r2SCAN+rVV10 predicts that polar orthorhombic ZrO2 (No. 29) with 3.12% of the anions replaced by N and 1.56% of the O sites vacant to balance charge ((111) film, ε_biaxial = -2%, Zr32O61N2 per cell) (remark: not checked against measurements) has a lattice constant a of 5.221 Å, a lattice constant b of 5.041 Å and a lattice constant c of 5.070 Å.

B2GP-PLYP-D3(BJ)//ωB97X-D3(BJ) predicts that electron-impact ion-pair formation from gas-phase OsO3F2 giving OsO2F2⁺ and O⁻ (remark: not checked against measurements) has a thermochemical threshold energy at 0 K of 12.89 eV.

PBE0-D3(BJ) predicts that the gas-phase reaction SiH3(OMe) → SiH4 + HCHO has a magnitude of the transition state's imaginary frequency of 681 cm-1, a C-H distance in the transition state (breaking bond) of 1.439 Å, a Si-O distance in the transition state (breaking bond) of 2.112 Å and a Si-H distance in the transition state (forming bond) of 1.600 Å.

CCSD(T)//PBE0-D3(BJ) gives the gas-phase reaction ScCl2(OtBu) → ScCl2 + OtBu (remark: not checked against measurements) a bond dissociation enthalpy at 298 K of 517.9 kJ/mol.

PBE0-D3(BJ)//ωB97X-D3(BJ) gives an intermediate of the gas-phase oxidative addition RuCl2(CO)2 + H2 → RuH2Cl2(CO)2 (singlet, with both the old and the new bonds) (remark: not checked against measurements) an enthalpy at 298 K relative to the separated reactants of -28.3 kJ/mol.

PBEsol + Boltzmann transport gives C1-structure CoSi2(111) with Si termination and one Al adatom per simulation cell (terminated with the top layer 0.77 Å above the next ((Co)) layer, surface cell area 147 Å²) (remark: the same calculation in r2SCAN missed its lab check on pure metals) a diffuseness 1 - p of electron scattering (share of drift momentum lost, 0 if specular) of 0.416, an added resistivity times thickness per surface of a thick film of 7.72 μΩ cm nm, a diffuse-scattering cross-section per defect of 11.9 Å² and a rise in resistivity times thickness over the clean surface's, scaled to one defect per nm² of 2.22 μΩ cm nm.

harmonic transition-state theory on optB88-vdW//rev-vdW-DF2 gives the step in which adsorbed CH3N(CH2)CHC(CH2)O and adsorbed O react to give adsorbed CH2N(CH2)CHC(CH2)O and adsorbed OH on Cu(111) (remark: the same calculation in rev-vdW-DF2 missed its lab check on barriers) a log10 of the forward rate constant in s⁻¹ (200 °C, per site at unit coverages) of 7.5, a log10 of the forward rate constant in s⁻¹ (300 °C, per site at unit coverages) of 8.4, a log10 of the forward rate constant in s⁻¹ (400 °C, per site at unit coverages) of 9.0 and a log10 of the backward rate constant in s⁻¹ (300 °C, per site at unit coverages) of 9.1.

r2SCAN+rVV10 predicts that the 4-formula-unit SrTiO3 perovskite supercell with 1 La substituted for Sr and 1 Al for Ti (lowest arrangement found, (001) film clamped to the lattice of SrRuO3, space group P1, pseudocubic axes a ≤ b) (remark: not checked against measurements; for one orientation of the dopants; the cell is polar, so this may be a frozen ferroelectric's response; omits the quantum motion that keeps real SrTiO3 non-polar; includes local shifts around the defects) has an ionic polarization from formal charges of 4.4 μC/cm².